Calculated properties

With DFT-r2SCAN, we obtain for orthorhombic Hf4ZnC2 (Cmcm) a mean Bader basin volume (Hf) of 14.4 Å³, a mean Bader basin volume (Zn) of 22.6 Å³ and a mean Bader basin volume (C) of 14.7 Å³.

Calculations on RbGeSbO5 (Pna21) with DFT-r2SCAN yield a mean Bader basin volume (Rb) of 26.1 Å³, a mean Bader basin volume (Ge) of 7.8 Å³, a mean Bader basin volume (Sb) of 8.8 Å³ and a mean Bader basin volume (O) of 15.7 Å³.

Calculations on orthorhombic NbFeRuIr (Pmmm) with DFT-r2SCAN yield a mean Bader basin volume (Nb) of 11.9 Å³, a mean Bader basin volume (Fe) of 10.8 Å³, a mean Bader basin volume (Ru) of 16.0 Å³ and a mean Bader basin volume (Ir) of 18.7 Å³.

Calculations on trigonal BaMgPd2Ga2 (P-3m1) with DFT-r2SCAN yield a mean Bader basin volume (Ba) of 29.6 Å³, a mean Bader basin volume (Mg) of 5.9 Å³, a mean Bader basin volume (Pd) of 25.9 Å³ and a mean Bader basin volume (Ga) of 22.0 Å³.

With DFT-r2SCAN, we obtain for La2RhIr (P21/m) a mean Bader basin volume (La) of 21.7 Å³, a mean Bader basin volume (Rh) of 24.4 Å³ and a mean Bader basin volume (Ir) of 27.1 Å³.

Calculations on monoclinic Hg2C2S3I4 (P2_1/c) with r²SCAN+rVV10 yield a mean Bader basin volume (Hg) of 26.0 Å³, a mean Bader basin volume (C) of 10.6 Å³, a mean Bader basin volume (S) of 24.9 Å³ and a mean Bader basin volume (I) of 44.0 Å³.

With r²SCAN+rVV10, we obtain for rhombohedral NaTlPb2I6 (R3) a mean Bader basin volume (Na) of 10.4 Å³, a mean Bader basin volume (Tl) of 33.4 Å³, a mean Bader basin volume (Pb) of 27.0 Å³ and a mean Bader basin volume (I) of 53.4 Å³.

With DFT-r2SCAN, we obtain for cubic Ti2CuZn (Fm-3m) a mean Bader basin volume (Ti) of 11.6 Å³, a mean Bader basin volume (Cu) of 18.1 Å³ and a mean Bader basin volume (Zn) of 18.4 Å³.

Calculations on monoclinic LiRuBr6 (C2/m) with r²SCAN+rVV10 yield a mean Bader basin volume (Li) of 3.8 Å³, a mean Bader basin volume (Ru) of 13.5 Å³ and a mean Bader basin volume (Br) of 32.6 Å³.

Calculations on monoclinic AgFe2F8 (C2/m) with r²SCAN+U yield a mean Bader basin volume (Ag) of 16.2 Å³, a mean Bader basin volume (Fe) of 7.2 Å³ and a mean Bader basin volume (F) of 13.3 Å³.

Calculations on monoclinic BiMgO(PO4) (P2_1/c) with DFT-r2SCAN yield a mean Bader basin volume (Bi) of 19.1 Å³, a mean Bader basin volume (Mg) of 4.7 Å³, a mean Bader basin volume (P) of 2.8 Å³ and a mean Bader basin volume (O) of 14.9 Å³.

Calculations on rhombohedral KLiPb2Br6 (R3) with r²SCAN+rVV10 yield a mean Bader basin volume (K) of 21.1 Å³, a mean Bader basin volume (Li) of 4.2 Å³, a mean Bader basin volume (Pb) of 25.9 Å³ and a mean Bader basin volume (Br) of 41.6 Å³.

Calculations on monoclinic CaSn2F6 (C2/c) with DFT-r2SCAN yield a mean Bader basin volume (Ca) of 11.6 Å³, a mean Bader basin volume (Sn) of 22.8 Å³ and a mean Bader basin volume (F) of 14.2 Å³.

Calculations on rhombohedral BaIrCu2 (R3m) with DFT-r2SCAN yield a mean Bader basin volume (Ba) of 28.8 Å³, a mean Bader basin volume (Ir) of 25.7 Å³ and a mean Bader basin volume (Cu) of 16.6 Å³.

Calculations on Nd3Zn11 (Immm) with DFT-r2SCAN yield a mean Bader basin volume (Nd) of 20.4 Å³ and a mean Bader basin volume (Zn) of 17.9 Å³.

With DFT-r2SCAN, we obtain for monoclinic TlH2F3 (C2/c) a mean Bader basin volume (Tl) of 27.6 Å³, a mean Bader basin volume (H) of 0.9 Å³ and a mean Bader basin volume (F) of 16.0 Å³.